Computed values

crystal, space group, case, method, computed band gap [eV]
WSO6, "P4/mmm, No. 123", at a pressure of 3 GPa, LAK, 0.00